LaNbN2Cl2 [R3m], sheet, 1 layer | PBE+D3(BJ) | computed smallest direct gap 1.854 eV
ordered Cd$_{0.75}$Hg$_{0.25}$Se [R3m] | PBEsol | lattice constant a 4.320 Å | lattice constant c 42.23 Å
ordered Ge$_{0.5}$Sn$_{0.5}$C [R3m], (11-20) facet, d$_{slab}$ = 5.1 Å | PBEsol | density of states within about 0.2 eV of the Fermi level 0.272 states/eV per atom
shandite-type Tl$_{2}$Ni$_{3}$S$_{2}$, substitutional Cl on the S site ($\mathrm{Cl_{S}}$), 25% Cl substitution | r2SCAN (remark: doubtful: the average over energy may be far from the value at the Fermi level itself, and can even change the other way) | density of states within about 0.4 eV of the Fermi level 0.546 states/eV per atom
Nb$_{3}$Te$_{4}$ [P6$_{3}$/m], (0001) facet, d$_{slab}$ = 7.3 Å | optB88-vdW | computed band gap 0.00 eV [experiment: bulk Nb3Te4 (Nb3Te4 type, P63/m): band gap 0 eV (a metal, no gap)]
TiSrLiH$_{6}$ [F-43m] | PBE | largest spin moment on one atom 0.649 μB
Zn$_{2}$CdS$_{3}$ [P3m1], substitutional Cu on the Cd site ($\mathrm{Cu_{Cd}}$), sublattice concentration 1/4 | PBEsol+D3 (remark: doubtful: the moment doesn't fit the electron count, so bands are partly filled on this k-mesh) | net spin moment of the cell 0.567 μB | largest spin moment on one atom 0.190 μB
AlScCTe [R3m], neutral interstitial H ($\mathrm{H_{i}}$), 28-atom cell, chemical potentials of the pure elements | PBE (remark: doubtful: it includes the strain energy of another functional's geometry) | formation energy -0.20 eV
CuCo [C2/m], (100) facet, d$_{slab}$ = 4.0 Å | AM05 | work function 4.75 eV
VNbTa$_{2}$Ti$_{2}$C$_{6}$ [Amm2], neutral C vacancy ($\mathrm{Vac_{C}}$) (site 5 of 6), 24-atom cell, chemical potentials of the pure elements | PBEsol (remark: doubtful: it relaxed to a cell whose proportions differ from the given one's by over 8%) | formation energy 0.47 eV
ordered InSe$_{0.75}$S$_{0.25}$ [P3m1], neutral S-on-Se antisite defect ($\mathrm{S_{Se}}$) (site 1 of 3), 32-atom cell, chemical potentials of the pure elements | MACE-MPA-0+D3(BJ) (machine-learned potential) | formation energy -0.22 eV
NiFeB$_{2}$ [P2$_{1}$/m], (010) facet, d$_{slab}$ = 4.5 Å | PET-OMat-S (machine-learned potential) | surface energy 2.81 J/m2
CuAu$_{4}$ [R-3m], (10-11) facet, d$_{slab}$ = 5.0 Å | r2SCAN | work function 5.15 eV
Ta3VO10 [Pm], N substituting for O (site 6 of 10), 10% N | r2SCAN (remark: doubtful) | computed gap between filled and empty levels 0.000 eV
ordered Ta$_{0.25}$Nb$_{0.75}$As$_{0.5}$P$_{0.5}$ [Cm] | PBEsol | formation energy -0.89 eV/atom
LaTi3Si4 [Pm] | r2SCAN | lattice constant a 5.202 Å | lattice constant b 3.697 Å | β of the conventional cell 92.07 °